[ωB97M-V//r²SCAN+rVV10] GaF3(01-12) with one added GaF3 unit, ligand transfer F* + SiCl2(CH3)2 → Cl* + SiFCl(CH3)2, which hands Cl to the added Ga atom (originally bonded to 6 F), 2.01 nm² cell (remark: not checked against measurements; includes a rearrangement after desorption; the product has a lower form): E_des of the gaseous product = -0.07 eV
[rev-vdW-DF2//r²SCAN+rVV10] hydroxylated m-HfO₂(-111) (2.3 terminal OH nm⁻², 2.3 bridging OH nm⁻²), reaction O-H* + O-SiH3* → (O)2SiH2* + H2 (later ligand exchange; following O-H* + SiH3(NiPr2) → O-SiH3* + HNiPr2; the grafted Si is bonded to two O of the surface), slab area 1.31 nm² per cell (remark: not checked against measurements; includes a rearrangement after desorption): gaseous product desorption energy = -0.19 eV
[rev-vdW-DF2//r²SCAN+rVV10] geminal-silanol-terminated α-quartz SiO₂(0001) (9.7 OH nm⁻²), etch step (*O)SiF3 + ClF3(g) → *OClF2 + SiF4(g) (ClF3 breaking the last Si-O back bond; once the site has reacted with 1 HF), supercell cross-section 1.44 nm² (remark: not checked against measurements; a better way to the gas may need less): desorption energy of the gas-phase product = 0.29 eV
[RPBE//r²SCAN+rVV10] a-Si₃N₄ with 4.3 NH₂/nm² and 4.3 NH/nm², etch step (*N)SiF3 + HCl(g) → *NH + SiClF3(g) (HCl breaking the last Si-N back bond; once the site has reacted with 2 HF), Si site with initial Si-F bond lengths of 1.57, 1.58 and 1.59 Å and Si-N of 1.68 Å, cleavage of the 1.68 Å bond, 1.16 nm² surface cell (remark: not checked against measurements; a better way to the gas may need less; its edge-sharing tetrahedra may be unusually reactive; one patch of a glass that a learned potential made; one site of one small amorphous model; the reference surface relaxed to a lower form; the surface is metastable, as it has a lower form): desorption energy of the gas-phase product = -0.40 eV
[r²SCAN+rVV10] Ru(10-10) bearing 1.1 terrace F per nm², etch step *RuF4 + *F → RuF5(g) (the Ru is an adatom, and takes F from the terrace), 0.92 nm^2 surface supercell (remark: not checked against measurements; other bonds change too; r2SCAN+rVV10's magnetism here may be an artefact; the open-shell product is less sure): E_des of the product from its lowest-energy adsorbed state found = 6.00 eV
[rev-vdW-DF2//r²SCAN+rVV10] AlN(10-10) with Al-NH₂ and N-H surface groups, one on each top Al and N atom, reaction N-H* + AlHMe2 → N-AlMe2* + H2 (first ligand exchange), periodic surface cell, 0.93 nm² (remark: not checked against measurements; includes a rearrangement after desorption): product desorption energy = -1.06 eV
[r²SCAN+rVV10] Ti(0001) bearing 3.4 terrace I per nm², etch step *TiI + *I → TiI2(g) (the Ti is an adatom, and takes I from the terrace), 1.19 nm^2 surface supercell (remark: not checked against measurements; r2SCAN+rVV10's magnetism here may be an artefact; the open-shell product is less sure; the product is barely a minimum): E_des of the gaseous product = 4.97 eV
[HSE06-D3(BJ)//r²SCAN+rVV10] β-Ga₂O₃(010) (clean surface), etch step *Ga + *OH + HCl(g) → *Ga-Cl + H2O(g) (HCl turning OH into H2O; once the site has reacted with 1 HCl), supercell cross-section 1.37 nm² (remark: not checked against measurements; includes a rearrangement after desorption; the surface is metastable, as it has a lower form): desorption energy of the gas-phase product = 1.32 eV
[HSE06-D3(BJ)//r²SCAN+rVV10] clean InAs(110) surface, etch step *In + *AsH2 + HBr(g) → *In-Br + AsH3(g) (HBr turning AsH2 into AsH3; once the site has reacted with 2 HBr), supercell cross-section 1.57 nm² (remark: not checked against measurements; a better way to the gas may need less; includes a rearrangement after desorption): desorption energy of the gas-phase product = 0.07 eV
[r²SCAN+rVV10] (0001) surface of GaN with three quarters of the topmost gallium atoms capped by OH and the remainder by H₂O, etch step *Ga + *OH + HBr(g) → *Ga-Br + H2O(g) (HBr turning OH into H2O), 1.05 nm^2 surface supercell (remark: not checked against measurements; a better way to the gas may need less; other bonds change too; the polar slab has an unscreened field; the surface is metastable, as it has a lower form): E_des of the gaseous product = 0.27 eV
[rev-vdW-DF2//r²SCAN+rVV10] (10-14)-oriented MgCl₂ surface, ligand transfer Cl* + Si(CH3)3(NMe2) → NMe2* + SiCl(CH3)3, which hands NMe2 to a top Mg atom (originally bonded to 5 Cl), 1.56 nm^2 surface supercell (remark: not checked against measurements; includes a rearrangement after desorption): E_des of the gaseous product = -0.69 eV
[rev-vdW-DF2//r²SCAN+rVV10] Ge(100)(2×1)-H, one H atop each dimer atom, etch step (*Ge)GeBr3 + Br(g) → *Ge• + GeBr4(g) (Br• breaking the last Ge-Ge back bond; once the site has reacted with 2 HBr), 1.28 nm^2 surface supercell (remark: not checked against measurements; a structure isn't fully relaxed; its electronic state is in doubt): E_des of the gaseous product = 0.45 eV